First-principles data

* reduction of aqueous [WOCl(OH)₂(H₂O)₂] by one electron and one H⁺ to give [WCl(OH)₃(H₂O)₂]: r2SCAN-D4/SMD//B3LYP-D4 with no outer waters (remark: the same calculation in ωB97M-V/SMD missed its lab check; the method's mean absolute error on like measurements is 0.26 V) standard reduction potential vs SHE -0.86 V
* the aqueous half-reaction [Ni(H2O2)(O2)(H2O)4]⁺ + e⁻ ⇌ [Ni(HO2)2(H2O)4], ligand, in any protonation state: peroxide: r2SCAN-D4/SMD//B3LYP-D4 with no outer waters and a literature proton hydration energy (remark: the same calculation in ωB97M-V/SMD missed its lab check; the method's mean absolute error on like measurements is 0.26 V; a ligand is largely a radical, so the oxidation state is only formal) standard reduction potential vs SHE 0.07 V